First-principles data

Crystal & Space group & System & Functional & Remark & Result \\
\hline
magnesium oxide MgO & - & vanadium-on-Mg substitution, total spin moment of 1 μB in the +2 charge state and 2 μB in the +1 charge state & HSE & from an extrapolated curve; such barriers missed their lab check, and real ones can be far lower & classical barrier for hole capture at charge state +1 (configuration-coordinate diagram) 0.07 eV \\
near-interface In_Al in an a-Al$_2$O$_3$/a-InGa$_3$Zn$_2$O$_8$ stack & - & layer: amorphous InGa$_3$Zn$_2$O$_8$, distance from interface 2: 0.0 Å, bonded atoms: 4 O & HSE & one site in one model & M$_{tot}$ (spin) for charge state +1 1 μB; d$_{min}$ of the In atom (bond to O, q = +1) 2.008 angstrom; IAO-based partial atomic charge on In at total charge +1 1.29 e; maximum Hirshfeld spin moment on a single atom (O), charge state +1 0.56 μB \\
Ge & Fd-3m & ordered alloy with S on 1 of 16 Ge sites, neutral Ge15S cell of symmetry F-43m, in shear on (111) along [11-2], other stresses relaxed & GGA-PBEsol & not checked against measurements; earlier instabilities weren't tested & change in ideal shear strength relative to the pure host -32.1 % \\
2-atom zinc cluster supported on hydroxylated α-Al$_2$O$_3$(0001) bearing 15.3 bridging OH per square nanometre & - & most favorable adsorption geometry found, cluster unreacted with the surface & GGA-PBEsol & the same calculation in r2SCAN+rVV10 missed its lab check & cluster binding energy per atom vs. separated adatoms on the surface (positive = bound) 0.04 eV; reaction energy for cluster(N) → cluster(N−1) + isolated adatom, all adsorbed 0.09 eV; ΔE per atom relative to bulk metal 1.40 eV; average binding energy per atom of the supported cluster, free-atom reference (positive = bound) 0.18 eV \\
amorphous InGaO_x (In/Ga = 1/1) & - & interstitial H (charge 0; as H on metal; nearest metals In at 1.9 Å, Ga at 2.3 Å, In at 2.5 Å, Ga at 2.9 Å and In at 3.1 Å) & HSE & not checked against measurements; a learned potential made the glass; the structure isn't a minimum in HSE06 & energy relative to the average of the two neighboring charge states, positive if this configuration is never stable, with only the hydride counted at -1 2.15 eV \\
outward diffusion of H at the Ru(10-10) surface & - & the most weakly bound atom of an adsorbed layer of 14.4 H atoms/nm² (10 per cell), with the others left on the surface, from its most stable site 2.15 to 4.3 Å deep to that up to 2.15 Å deep & r²SCAN+rVV10 on rescaled rev-vdW-DF2 geometries & not checked against measurements & energy barrier for the entire pathway, neglecting zero-point vibrational energy 0.81 eV \\
freestanding (101)-oriented tetragonal Hf$_{0.5}$Zr$_{0.5}$O$_2$ (P42/nmc) thin film with a thickness of 2 cation layers & - & Miller indices referred to a 3.6 × 3.6 × 5.2 Å cell, alternating Hf and Zr planes, 4 H$_2$O adsorbed per 45 Å² cell on each surface & LDA on r²SCAN+rVV10 geometries & not checked against measurements; it may have no barrier to the lower form; only metastable & energy measured from the monoclinic (P21/c) bulk and a reservoir of free H$_2$O at 0 K -388.6 meV per cation \\
SiO$_2$ film on Si$_3$N$_4$ & - & Si atom (bonded to 3 N at 1.76 to 2.03 Å; 3.7 Å from the defect's centre; 5.4 Å into the amorphous Si3N4 from the other interface) at an N vacancy (charge -3; 5.8 Å into the amorphous Si3N4 from the interface) in a stack & HSE06 ΔSCF & atoms' shifts narrowly missed their lab check; one small model of the interface; atoms move off their sites; a lower structure may be missing; the frozen core made Si's shifts 12% too large in test molecules & Si 2p core-level shift relative to the same atom in the defect-free structure -3.45 eV \\
clean c-TaN(100) with a distorted structure & - & N atom (bonded to 2 C and Ta; one of 3 alike) of intact adsorbed Ta(NMe2)5, surface coverage 0.65 nm⁻² & r²SCAN+rVV10 & the thin slab distorts; the surface is metastable, as it has a lower form; partly dissociated, with a bond stretched by over 18% & internuclear distance of the nitrogen-carbon bond 1.45 angstrom; internuclear distance of the nitrogen-tantalum bond 2.05 angstrom; Δz above the uppermost heavy atom of the adsorbate-free surface 4.2 angstrom \\
ZnO & - & Tc-for-Zn substitution, net spin moment: 3 μB for charge +2, 4 μB for charge +1, metastable defect configuration for charge +2 & r²SCAN + one-dimensional multiphonon theory with HSE06 coupling & from an extrapolated curve; such values missed their lab check badly, and real capture can be far faster & electron trapping cross-section at 300 K, direct multiphonon mechanism, trap charge +2 before capture 2e-16 cm² \\
hydrogen-terminated silicon (100)-(2×1) with one hydrogen atom at each end of every dimer & - & band of the bend of SiH bonded to three Si (2 modes per cell) at the reacting site before the step Si-H* + SiPh(OMe)3 → Si-SiPh(OMe)2* + MeOH, simulation cell of 1.2 nm² & r²SCAN+rVV10 & - & harmonic vibrational frequency (intensity-weighted average) 619 cm-1; harmonic vibrational frequency upon H-to-D isotopic substitution 458 cm-1 \\
α-cristobalite SiO$_2$ (101) with a trimethylsiloxy grafting density of 2.4 nm⁻² and a surface OH density of 2.4 nm⁻² & - & C atom (in C5H2F6O2; bonded to 3 F and C; one of 2 alike) of reacted hexafluoroacetylacetone (enol) (turned into C6H5F6O2 (with CH3 from the slab, on Si)), surface coverage 0.61 nm⁻² & HSE06 ΔSCF on r²SCAN+rVV10 geometries & not checked against measurements; one of several forms of this termination; other products may be lower & core-level C 1s binding-energy shift relative to C bonded to 3 F and C in gaseous Hhfac, a mean over 2 such atoms -1.71 eV \\
amorphous GaZnO_x (Ga/Zn = 2/1) & - & Ga atom (bonded to 4 O; 3.19 Å from the defect) at an O vacancy (charge +2; the missing O was bonded to 3 Ga; nearest metals Ga at 1.9 Å, Ga at 1.9 Å, Ga at 2.1 Å, Ga at 3.2 Å and Zn at 3.5 Å) & LAK on r²SCAN geometries & such values missed their lab check; a learned potential made the glass; includes a lasting rearrangement of the glass & ⁷¹Ga quadrupole coupling constant (C_Q) 19.2 MHz \\
A-type La$_2$O$_3$ & - & Hf–H defect pair (Hf$_{La}$–H$_{i}$), charge -1, spin 1/2, about Cs symmetry, nucleus: Hf with 5 O at 2.05 to 2.12 Å and 1 H at 2.10 Å, part of the defect, 4.13 Å from the atom with the most spin & PBEsol on HSE06 geometries & hardly checked against measurements for such a metal; a lower, rearranged state exists; the cell is far too small for this state; the isotropic part lacks core polarization & A$_{iso}$(¹⁷⁷Hf) 12.3 MHz; ¹⁷⁷Hf anisotropic hyperfine parameter b (A∥ = a + 2b) 0.34 MHz \\
gas-phase dissociation BMe2(dmae)⁺ (in loosely held pieces) → BMe2 + dmae⁺ (rearranged) & - & dmae: 2-dimethylaminoethoxo & ωB97M-V//ωB97X-D3(BJ) & not checked against measurements & D(0 K) 3.00 eV \\
the product complex of the gas-phase abstraction Co(acac)2 + NH2 → Co(CH3C(O)CHC(CH2)O)(acac) + NH3 & - & quintet; acac: acetylacetonate & ωB97M-V//ωB97X-D3(BJ) & not checked against measurements & enthalpy minus the summed enthalpies of the isolated reactants, all at 298 K -91.3 kJ mol⁻¹ \\
an O vacancy near the interface of amorphous HfO2 on amorphous Al2O3 & - & 5.0 Å into the amorphous Al2O3 from interface 1, at a site bonded to 3 Al & HISS & one site in one model; includes a wider rearrangement of the stack; a lower state of another sort isn't counted; not converged with the cell's size; an unsure charge correction; a lower structure may be missing; the same calculation in HSE06 missed its lab check & trap energy E$_T$ − E$_V$ for the +2/0 transition, with respect to the a-HfO$_2$ valence band 4.26 eV \\
Si0.5Ge0.5(100)-(2×1), with one H on each dimer atom & - & etch step (*Si)2(*SiH)GeF + HF(g) → (*Si)2GeF2 + *SiH2 (HF breaking the Ge-Si dimer bond), at a site where one Ge atom starts bonded to F at 1.76, Si at 2.40, Si at 2.41, Si at 2.45 Å, 1.22 nm² cell & transition-state theory on RPBE//r²SCAN+rVV10 & r2SCAN+rVV10 missed its lab check on barriers; one random arrangement of the alloy & common logarithm of the elementary-step rate constant in s⁻¹ at 25 °C, referenced to the adsorbed state -12.4 \\
bare bixbyite In2O3(111) & - & O atom (bonded to C, and to In of the surface; accepting an H bond from O) of intact adsorbed hexafluoroacetylacetone (enol), coverage 0.56 per nm² & r²SCAN+rVV10 & - & internuclear distance of the oxygen-carbon bond 1.33 angstrom; adsorbate–surface O–In bond length 2.23 angstrom; H···A hydrogen-bond length (accepted from O) 1.52 angstrom; Δz above the uppermost heavy atom of the adsorbate-free surface 1.0 angstrom \\
F- and NH-containing amorphous Si$_3$N$_4$ after atomic rearrangement & - & one impact of a neutral 25 eV H atom, perpendicular incidence, target point 0.1 Å from the highest Si, line 0.69 Å from F lying 0.6 Å above the top and 0.10 Å from Si lying 0.8 Å below the top, substrate at 0 K, snapshot at the projectile's force maximum & r²SCAN molecular dynamics & one trajectory, not a mean; a learned potential made the glass & force experienced by the projectile 73.0 eV/Å; projectile–Si nearest-neighbor distance 0.77 angstrom; projectile depth below the topmost host atom (negative if above) 0.57 angstrom; projectile kinetic energy E$_k$ 4.16 eV \\
clean C54-TiSi$_2$(001) & - & surface Ti atom (bonded to H and 8 Si, and to Si of the adsorbate; level with the adsorbate-free surface's top heavy atom; one of 2 alike) beside reacted SiH3Cl (split into SiH3 (on Si and Ti) and Cl (on Ti)), surface coverage 0.64 nm⁻² & PBEsol ΔSCF on r²SCAN+rVV10 geometries & its lab check passed, but had no case like this; the thin slab distorts; the surface is metastable, as it has a lower form; its calibration, in a metal, may not carry over; other products may be lower & BE(Ti 2p3/2) relative to the Fermi edge with single-line experimental calibration 453.83 eV \\
amorphous InZnO_x (In/Zn = 5/1) & - & In atom (neighbours O at 2.07, 2.09, 2.14, 2.15 and 2.24 Å; nearest metal Zn at 2.92 Å; 2.34 Å from the defect) at an O vacancy (charge +2; the missing O was bonded to 2 In and 1 Zn; nearest metals Zn at 2.3 Å, In at 2.3 Å, In at 2.5 Å, Zn at 3.0 Å and Zn at 3.1 Å) & r²SCAN & such values missed their lab check, which had only other elements; a learned potential made the glass & C_Q (e²qQ/h) of ¹¹⁵In 218 MHz; EFG tensor asymmetry 0.87 \\
gas-phase ion-pair formation e⁻ + NbCl5(SMe2) → NbCl5⁻ + Me2S⁺ + e⁻ & - & - & r²SCAN-D4//ωB97X-D3(BJ) & not checked against measurements & 0 K thermochemical limit for the reaction 6.25 eV \\
the gas-phase ligand exchange ScBr3 + SiH2Cl2 → ScHBr2 + SiHBrCl2 & - & - & ωB97X-D3(BJ) & - & entropy change of the reaction at 298 K and 1 bar 19.8 J/(mol K); ZPE contribution to the enthalpy of reaction -7.3 kJ mol⁻¹ \\